Calculations on tetragonal Zr2Pd2AlSb in No. 122 with DFT (PBEsol) yield a ΔH_f of -0.79 eV atom⁻¹. Calculations on tetragonal RhNi3 in No. 139 with hybrid DFT (HSE06) (remark: doubtful: it includes the strain energy of another functional's geometry) yield a ΔH_f of -0.08 eV atom⁻¹. Calculations on In8TeS2Se5 in Pm with MACE-MPA-0+D3(BJ) (machine-learned potential) yield a ΔH_f of -0.49 eV atom⁻¹. With PBEsol+D3, we obtain for triclinic Na3Cu3P2Se4S4 in No. 1 (remark: doubtful: it includes the strain energy of another functional's geometry) a ΔH_f of -0.52 eV atom⁻¹. With MACE-MPA-0 (machine-learned potential), we obtain for tetragonal CoPt2 in No. 141 a ΔH_f of -0.08 eV atom⁻¹. Calculations on tetragonal TaPd5Zn4 in No. 123 with vdW-DF2 (remark: doubtful: it includes the strain energy of another functional's geometry) yield a ΔH_f of -0.32 eV atom⁻¹. With DFT (r2SCAN), we obtain for rosiaite (PbSb2O6) a ΔH_f of -1.63 eV atom⁻¹. Calculations on tetragonal LaRhBN in No. 129 with DFT (r2SCAN) yield a ΔH_f of -1.25 eV atom⁻¹. Calculations on cubic MgYCo4 in No. 216 with DFT (LDA) (remark: doubtful: it includes the strain energy of another functional's geometry) yield a ΔH_f of -0.13 eV atom⁻¹. Calculations on orthorhombic ordered LaCuAl0.5Ga2.5 in No. 38 with MACE-MPA-0 (machine-learned potential) yield a ΔH_f of -0.54 eV atom⁻¹. With BEEF-vdW, we obtain for monoclinic Zr4SnSe10 in No. 12 (remark: doubtful: it includes the strain energy of another functional's geometry) a ΔH_f of -1.11 eV atom⁻¹. With PET-OMat-S (machine-learned potential), we obtain for La3Pt2NiIn3 in P-62m a ΔH_f of -0.85 eV atom⁻¹. Calculations on monoclinic ordered Hf2Zr0.75Ti0.25N in No. 12 with DFT (PBEsol) yield a ΔH_f of -1.01 eV atom⁻¹. Calculations on orthorhombic LaBiIn2O6 in No. 31 with PBEsol+D3 (remark: doubtful: it includes the strain energy of another functional's geometry) yield a ΔH_f of -2.09 eV atom⁻¹. Calculations on NbV5C4 in P4/m with DFT (LDA) yield a ΔH_f of -0.33 eV atom⁻¹. Calculations on La6AlSb2 in P-62m with hybrid DFT (HSE06) (remark: doubtful: it includes the strain energy of another functional's geometry) yield a ΔH_f of -0.79 eV atom⁻¹.